C4H9N7 (space group P21/m, no. 11), under 6 GPa pressure | PBEsol+D3 (remark: doubtful) | hole effective mass (harmonic mean over directions): 5.573 m0
AgCo3Ru (space group R3m, no. 160), under 8 GPa pressure | r²SCAN | mean atomic volume: 12.4 Å3/atom